Computed values

ωB97M-V//ωB97X-D3(BJ) predicts that the gas-phase oxidative addition MoHCp(CO)2 + H2O → MoH2Cp(OH)(CO)2 (remark: this method missed its lab check on transition metals' reaction enthalpies) has a reaction enthalpy at 298 K of -38.3 kJ/mol, a Gibbs energy of reaction at 100 °C and 1 bar of 18.4 kJ/mol, a Gibbs energy of reaction at 200 °C and 1 bar of 33.4 kJ/mol, a Gibbs energy of reaction at 300 °C and 1 bar of 48.2 kJ/mol and a Gibbs energy of reaction at 400 °C and 1 bar of 62.7 kJ/mol.

PBE0-D3(BJ)//ωB97X-D3(BJ) gives the homogeneous gas reaction in which Al(C2H5)2Cl and Zn(C2H5)2 swap ligands to yield Al(C2H5)3 and Zn(C2H5)Cl (remark: not checked against measurements) a reaction enthalpy at 298 K of 11.7 kJ/mol.

PBE0-D3(BJ)//ωB97X-D3(BJ) predicts that gas-phase [Ni(tmeda)Cl2] + O ⟶ [Ni(CH3N(CH2)CH2CH2N(CH3)CH3)Cl2] + OH (tmeda: tetramethylethylenediamine) (remark: the same calculation in ωB97M-V missed its lab check on transition metals' reaction enthalpies; spin-contaminated) has a reaction enthalpy at 298 K of -91.3 kJ/mol.

r²SCAN-D4//ωB97X-D3(BJ) predicts that the gas-phase silylation Mo((CH3)3CN)2Cl2 + SiH4 → Mo((CH3)3CN)2(SiH3)Cl + HCl (remark: not checked against measurements) has a reaction enthalpy at 298 K of 107.1 kJ/mol.

PBE0-D3(BJ)//ωB97X-D3(BJ) gives the homogeneous gas reaction in which RhH2Cl and AlH3 swap ligands to yield RhH3 and AlH2Cl (remark: not checked against measurements) a reaction enthalpy at 298 K of -127.4 kJ/mol.

ωB97M-V//ωB97X-D3(BJ) gives the gas-phase ligand exchange PtF6 + In(CH3)3 → Pt(CH3)F5 + In(CH3)2F (remark: not checked against measurements; a species has a lower, rearranged form; strong spin-orbit coupling is left out; a species is a high-lying triplet, not what would really form) a reaction enthalpy at 298 K of -232.6 kJ/mol, a Gibbs energy of reaction at 100 °C and 1 bar of -244.4 kJ/mol, a Gibbs energy of reaction at 200 °C and 1 bar of -247.5 kJ/mol, a Gibbs energy of reaction at 300 °C and 1 bar of -250.5 kJ/mol and a Gibbs energy of reaction at 400 °C and 1 bar of -253.6 kJ/mol.

PBE0-D3(BJ)//ωB97X-D3(BJ) predicts that the gas-phase abstraction Ir(cod)Cp + H → Ir(cyclo[CH2CH2CHCHCH2CHCHCH])Cp + H2 (cod: 1,5-cyclooctadiene) (remark: the same calculation in ωB97M-V missed its lab check on transition metals' reaction enthalpies) has a reaction enthalpy at 298 K of -47.0 kJ/mol.

PW6B95-D3(BJ)//ωB97X-D3(BJ) predicts that the gas-phase protolysis Ir(CH2CHCHCH2)Cp + HCl → Ir(CH2CHCHCH2)Cl + CpH (remark: the same calculation in ωB97M-V missed its lab check on transition metals' reaction enthalpies) has a reaction enthalpy at 298 K of 109.0 kJ/mol.

ωB97M-V//ωB97X-D3(BJ) predicts that MoOF4 + H2O2 → MoO(OOH)F3 + HF (gas-phase protonolysis) (remark: this method missed its lab check on transition metals' reaction enthalpies) has a reaction enthalpy at 298 K of 7.8 kJ/mol, a Gibbs energy of reaction at 100 °C and 1 bar of 12.8 kJ/mol, a Gibbs energy of reaction at 200 °C and 1 bar of 13.8 kJ/mol, a Gibbs energy of reaction at 300 °C and 1 bar of 14.7 kJ/mol and a Gibbs energy of reaction at 400 °C and 1 bar of 15.5 kJ/mol.

CCSD(T)//ωB97X-D3(BJ) predicts that SnCl4 + CH3CH2OH → Sn(CH3CH2O)Cl3 + HCl (gas-phase protonolysis) has a reaction enthalpy at 298 K of 40.3 kJ/mol.

PBE0-D3(BJ)//ωB97X-D3(BJ) predicts that SiClF2CH3 + HF → SiClF3 + CH4 (gas-phase protonolysis) has a reaction enthalpy at 298 K of -118.9 kJ/mol.

CCSD(T)//ωB97X-D3(BJ) gives PtCl2(CO)2 + CH3CH2OH → Pt(CH3CH2O)Cl(CO)2 + HCl (gas-phase protonolysis) (remark: the same calculation in ωB97M-V missed its lab check on transition metals' reaction enthalpies) a reaction enthalpy at 298 K of 66.6 kJ/mol.

ωB97M-V//ωB97X-D3(BJ) predicts that the homogeneous gas reaction in which VCl4 and Al(C2H5)3 swap ligands to yield V(C2H5)Cl3 and Al(C2H5)2Cl (remark: not checked against measurements) has a reaction enthalpy at 298 K of -79.3 kJ/mol, a Gibbs energy of reaction at 100 °C and 1 bar of -85.2 kJ/mol, a Gibbs energy of reaction at 200 °C and 1 bar of -87.4 kJ/mol, a Gibbs energy of reaction at 300 °C and 1 bar of -89.8 kJ/mol and a Gibbs energy of reaction at 400 °C and 1 bar of -92.2 kJ/mol.

r²SCAN-D4//ωB97X-D3(BJ) predicts that Mo(CH2CHCH2)4 + HI → Mo(CH2CHCH2)3I + CH3CHCH2 (gas-phase protonolysis) (remark: the same calculation in ωB97M-V missed its lab check on transition metals' reaction enthalpies) has a reaction enthalpy at 298 K of -76.5 kJ/mol.

PBE0-D3(BJ)//ωB97X-D3(BJ) predicts that the gas-phase abstraction Rh(cod)Cp + F → Rh(cyclo[CH2CH2CHCHCH2CHCHCH])Cp + HF (cod: 1,5-cyclooctadiene) (remark: the same calculation in ωB97M-V missed its lab check on transition metals' reaction enthalpies) has a reaction enthalpy at 298 K of -191.2 kJ/mol.

PBE0-D3(BJ)//ωB97X-D3(BJ) predicts that the vapor-phase reaction of the amidinate Ir(Me-amd)(CO)2 with HI yielding IrH(Me-amd)I(CO)2 (Me-amd: N,N'-dimethylacetamidinate) (remark: the same calculation in ωB97M-V missed its lab check on transition metals' reaction enthalpies; the path may end in a higher isomer of the product) has a reaction enthalpy at 298 K of -113.8 kJ/mol.